Calculated properties

* monoclinic Ti$_4$GeSi$_3$ (P2$_1$/m, no. 11), dilute Pd solute: DFT-r2SCAN (remark: it replaces Ti; with a chemical potential of -1.33 eV for the replaced atom) solution energy referenced to the solute's elemental chemical potential 0.59 eV
* LiAsF6 (R-3), S on F's site: DD-RSH-CAM (remark: further charges may be stable) (3+/+) CTL above the VBM 5.97 eV, (3+/+) CTL below the CBM 7.58 eV, (+/0) CTL above the VBM 7.19 eV, (+/0) CTL below the CBM 6.36 eV, (0/−) CTL above the VBM 9.57 eV, (0/−) CTL below the CBM 3.98 eV